{"formula": "AgAuCd2", "sg": "Fm-3m", "xc": "r2SCAN", "bulk modulus [GPa]": 99}
{"formula": "Ba2SnSbP", "sg": "P2_1/m, No. 11", "xc": "r²SCAN with spin–orbit coupling", "valence spin splitting [meV]": 0.00, "valence spin splitting coefficient α [eV Å]": 0.00, "conduction spin splitting [meV]": 0.00, "conduction spin splitting coefficient α [eV Å]": 0.00}
{"formula": "AgCrTeO6", "sg": "Cc, No. 9", "xc": "r2SCAN", "mean electron mass [electron masses]": 1.80}
{"formula": "CrMn2", "sg": "P6_3/mmc, No. 194", "xc": "r2SCAN", "mean Bader charge (Cr) [e]": 0.41, "mean Bader charge (Mn) [e]": -0.21}